First-principles data

Task: estimate the r²SCAN+rVV10 result for a short-circuited capacitor of tetragonal P4mm PbZr0.5Ti0.5O3(001) with Rh-terminated RhAl(001) electrodes (16 cation planes thick, ending in (Zr,Ti)O2 below and PbO above, ordered alloy, CsCl-type RhAl strained to fit the film, abrupt single-domain model, polarized away from the top interface, planes counted from the interface that the polarization points away from) (remark: not checked against measurements; the electrode is strained by up to 5.2%).
Answer: polar cation–anion off-centring along the film normal in cation layer 1 0.47 Å, polar cation–anion off-centring along the film normal in cation layer 2 0.26 Å, polar cation–anion off-centring along the film normal in cation layer 3 0.39 Å, polar cation–anion off-centring along the film normal in cation layer 4 0.29 Å, polar cation–anion off-centring along the film normal in cation layer 5 0.39 Å and polar cation–anion off-centring along the film normal in cation layer 6 0.30 Å

Task: estimate the LDA on rescaled PBEsol geometries result for a kink in the A step (close-packed, with a square microfacet) on the (111) surface of Al (space group Fm-3m) (unreconstructed, from the vicinal (659) surface with kinks 9.9 Å apart and terraces 9.4 Å wide) (remark: the same calculation in r2SCAN+rVV10 missed its lab check; not converged with the slab's thickness or the k-mesh).
Answer: E_kink 92 meV, mean thermal kink spacing x_0 (independent-kink estimate, 25 °C) 5.3 nm, mean thermal kink spacing x_0 (independent-kink estimate, 200 °C) 1.6 nm and mean thermal kink spacing x_0 (independent-kink estimate, 400 °C) 0.97 nm

Task: estimate the DFT-HSE06 result for W_Ga in Ga7AlAs8 (space group No. 216) (an ordered alloy, on the 4a site with 4 As neighbours at a mean 2.46 Å) (remark: spin-orbit coupling matters here, and is left out; less sure for a partly filled d or f shell).
Answer: charge-state transition level (+/0) referenced to the VBM 0.92 eV and charge-state transition level (+/0) under the CBM 0.56 eV

Q: What does LAK on r²SCAN geometries give for a Zn atom (bonded to 4 O; 3.65 Å from the defect) at an O vacancy (charge 0; the missing O was bonded to 4 In; nearest metals In at 1.4 Å, In at 2.0 Å, In at 2.4 Å, In at 2.5 Å and Zn at 3.3 Å) in amorphous indium zinc oxide with an atomic In:Zn ratio of 1:1 (remark: such values missed their lab check; a learned potential made the glass)?
A: The electric quadrupole interaction constant C_Q(⁶⁷Zn) is -21.3 MHz.

Task: estimate the PBEsol on r²SCAN geometries result for Be_Mo in MoN (space group No. 62) (rich limits set by the pure elements or spontaneous vacancies, ignoring other compounds) (remark: not checked against measurements; the perfect host can distort, which makes this less sure).
Answer: heat of solution of bulk beryllium at the Mo-rich limit 0.49 eV and heat of solution of bulk beryllium at the N-rich limit -0.58 eV

Task: estimate the r²SCAN+rVV10//rev-vdW-DF2 result for the reaction Ir(EtCp)(chd)* → Ir(chd)* + (EtCp)* on Ir(211) precovered with 7.7 NH per nm² (1.82 nm² cell, chd: 1,3-cyclohexadiene) (remark: the same calculation in rev-vdW-DF2 missed its lab check on clean surfaces' barriers; an adsorbate's ring lies on the surface, and has nearly left its metal).
Answer: energy barrier for the surface reaction from the adsorbed initial state 0.41 eV

Task: estimate the rev-vdW-DF2//r²SCAN+rVV10 result for AlMe2(OiPr) adsorbed on Ge(100)-(2×1), with one OH and one H on each dimer, and every OH on the same side of the row (coverage 0.78 per nm², intact) (remark: not checked against measurements; counts from the monomer, though the vapour can be largely dimers).
Answer: adsorption energy, negative when adsorption is favourable -1.73 eV

Task: estimate the r²SCAN-D4/SMD//B3LYP-D4 result for the oxidation of the Si–H bond in SiH(OH)2-H by H2O2 in aqueous solution (3 further explicit waters, etchant at 1 mol/L, an alternative to the lowest path found, multistep oxidation) (remark: this method missed its lab check).
Answer: activation free energy at 25 °C (largest rise from the reactants or any earlier minimum) 65.7 kJ mol⁻¹

Q: What does LAK on r²SCAN geometries give for an O atom (bonded to 1 Ga and 3 Zn; to 1 Ga and 2 Zn without the defect; 3.91 Å from the defect) at an O vacancy (charge +2; the missing O was bonded to 1 Ga and 2 Zn; nearest metals Zn at 1.9 Å, Ga at 2.2 Å, Zn at 2.6 Å, Ga at 3.2 Å and Ga at 3.9 Å) in amorphous gallium zinc oxide with an atomic Ga:Zn ratio of 1:2 (remark: such values missed their lab check; a learned potential made the glass; includes a lasting rearrangement of the glass)?
A: The ¹⁷O NMR quadrupolar coupling parameter C_Q is -2.75 MHz.

Task: estimate the rev-vdW-DF2 result for the band of the Al-C stretch of CH3 bonded to Al (one mode per cell) at the reacting site after the step AlMe2(OiPr) → AlMe(OiPr)* + Me* on clean Ru(0001) (1.0 nm² cell) (remark: not checked against measurements; the product may have lower forms).
Answer: integrated IR absorption intensity per cell, polarised along the surface normal 15 km/mol

Task: estimate the RPBE//rev-vdW-DF2 result for the surface reaction C2H2(ads) → 2 CH(ads) on Al/Co-terminated CoAl(110) with 4.4 AlCl per nm² coadsorbed (0.91 nm² cell) (remark: not checked against measurements).
Answer: ΔE of reaction with adsorbates at infinite separation 0.34 eV

Q: What does collision-limit rate theory on PW6B95-D3(BJ)//ωB97X-D3(BJ) give for the gas-phase ligand exchange ZnCl2 + Al(N(CH3)2)3 → Zn(N(CH3)2)Cl + Al(N(CH3)2)2Cl (remark: not checked against measurements; no saddle was found, and the real rate may be far lower; the pair may be trapped as a complex)?
A: The log10 rate constant (upper bound, cm3 molecule-1 s-1, 100 °C, high-P limit) is -12.4, the log10 rate constant (upper bound, cm3 molecule-1 s-1, 200 °C, high-P limit) is -11.3, the log10 rate constant (upper bound, cm3 molecule-1 s-1, 300 °C, high-P limit) is -10.7 and the log10 rate constant (upper bound, cm3 molecule-1 s-1, 400 °C, high-P limit) is -10.3.

Q: What does r²SCAN+rVV10 give for a surface O atom (bonded to H and 2 La, and to Al of the adsorbate; donating an H bond to O; 0.1 Å above the adsorbate-free surface's top heavy atom) beside the adsorbed product of the step O-AlMe2* + H2O → O-AlMe(OH)* + CH4 (earlier: AlMe3 monomer binds at O-H and loses Me as CH4) on hydroxyl-covered hexagonal La2O3(0001) bearing 10.0 OH groups per square nanometer (coverage 0.83 per nm²) (remark: one of several forms of this termination; the surface is metastable, as it has a lower form; the product may have lower forms)?
A: The O-H bond distance is 0.98 Å, the shortest O-La bond distance is 2.59 Å, the longest O–La bond length is 2.82 Å, the d(O–Al_ads) is 1.80 Å and the H-to-acceptor separation in the H bond donated to oxygen is 1.87 Å.

Q: What does r²SCAN+rVV10 give for the reaction O-AlMeCl* + H → O-AlCl(CH2)* + H2 (hydrogen abstraction by a radical; following O-H* + AlMe2Cl → O-AlMeCl* + CH4; the grafted Al is bonded to one O and one OH of the surface) on α-cristobalite SiO2(101) with 4.9 single silanols per nm² (1.63 nm² cell) (remark: no other adsorption site was searched)?
A: The zero-point energy correction to the adsorption energy before reaction is 0.04 eV.

Task: estimate the DFT-r2SCAN result for the (H_i + H_i) complex in rhombohedral LaAlO3 (space group No. 167) (charge 0, Ci symmetry, local vibrational mode: the 4th highest of 5, mainly a rattling of the whole H2 molecule).
Answer: harmonic frequency 1011 cm^-1

Task: estimate the harmonic transition-state theory on r²SCAN+rVV10//rev-vdW-DF2 result for the reaction CH3CH2CH2C* → CH3CH2CHC* + H* on Mo/Si-terminated tetragonal MoSi2(110) (remark: the same calculation in rev-vdW-DF2 missed its lab check on barriers).
Answer: log10 of the forward rate coefficient in s⁻¹ at 200 °C 6.3, log10 of the forward rate coefficient in s⁻¹ at 300 °C 7.6, log10 of the forward rate coefficient in s⁻¹ at 400 °C 8.5 and lg(k_rev/s⁻¹) at 300 °C, site-normalised, unit coverages 10.7

Q: What does r²SCAN+rVV10//rev-vdW-DF2 give for RhCl(PF3)2 adsorbed on Rh(211) precovered with 7.9 NH per nm² (1.78 nm² cell) (remark: the same calculation in rev-vdW-DF2 missed its lab check on clean surfaces; an adsorbed state may be short-lived; it may split as it lands; a bond is so stretched that an adsorbate may be little more than its pieces; the slab's lower magnetic state isn't used)?
A: The ΔΔE_ads vs. clean surface (positive = weaker binding) is 2.19 eV.

Q: What does r²SCAN+rVV10 give for a single Cu adatom at a close-packed step of Nb(110) (remark: the program warned about an electronic state; the slab's magnetism may be an artefact)?
A: The E_step − E_terrace (adatom at the lower step edge) is -0.495 eV.

Task: estimate the HSE06 on r²SCAN geometries result for an O atom (bonded to 2 In and 1 Zn; to 3 In without the defect; 2.48 Å from the defect) at an O vacancy (charge +2; the missing O was bonded to 2 In and 2 Zn; nearest metals Zn at 2.0 Å, In at 2.2 Å, Zn at 2.3 Å, In at 2.4 Å and In at 3.6 Å) in amorphous indium zinc oxide with an atomic In:Zn ratio of 2:1 (remark: such values missed their lab check; a learned potential made the glass; includes a lasting rearrangement of the glass).
Answer: ¹⁷O NMR quadrupolar coupling parameter C_Q -4.36 MHz

Q: What does DD-PBE0 on HSE06 geometries give for Rh_i in sapphire (Al2O3) (charge +2, spin 1/2, about Ci symmetry, nucleus: Al with 6 O at 1.80 to 2.09 Å and 1 Rh at 2.27 Å, 2.27 Å from the atom with the most spin, mean of 2 alike)?
A: The quadrupole coupling constant C_Q(²⁷Al) is -2.97 MHz and the local spin population from Voronoi analysis is -0.005 electrons.

Q: What does RPBE//rev-vdW-DF2 give for dissociation of adsorbed HBr into Br* and H* on Mo(321) at a Br precoverage of 7.2 nm⁻² (1.11 nm² cell) (remark: the saddle is mainly another motion than the bond's breaking)?
A: The reverse E_a relative to isolated adsorbed products is 2.14 eV.

Q: What does DFT-r2SCAN give for Sn_Ti in a-Ti35Al15N50 (mean over sites) (remark: a learned potential made the glass)?
A: The atoms-in-molecules (AIM) charge on Sn is 1.33 e, the Bader volume of Sn is 16.1 Å^3, the atomic magnetic moment of Sn is 0 Bohr magnetons and the nearest-neighbor distance of Sn is 2.09 Å.

Task: estimate the PBEsol ΔSCF on HSE06 geometries result for an O atom (bonded to 1 H at 0.97 Å, 2 Zn at 1.96 to 2.05 Å and 1 Ga at 2.09 Å; bonded to the added H; 1.1 Å into the amorphous InGaZnO4 from the interface) at interstitial H (charge +1; 1.0 Å into the amorphous InGaZnO4 from the interface) in a stack of a-HfO2-coated a-InGaZnO4 (remark: atoms' shifts narrowly missed their lab check; one small model of the interface).
Answer: defect-induced shift in the O 1s binding energy of the same atom 2.33 eV, O 1s binding-energy shift excluding final-state screening, vs. the same atom with no defect 1.75 eV and ΔE_B^final(O 1s), screening term only, vs. the same atom without the defect 0.58 eV

Task: estimate the r²SCAN+rVV10//rev-vdW-DF2 result for the reaction Al(CH3CH(CH2)CH3)3Cl* → Al(CH3CH(CH2)CH3)2Cl* + CH3CH(CH2)CH3* on Al-terminated NiAl(100) (remark: this method puts whole depositions too far uphill).
Answer: ΔE of reaction with adsorbates at infinite separation -1.06 eV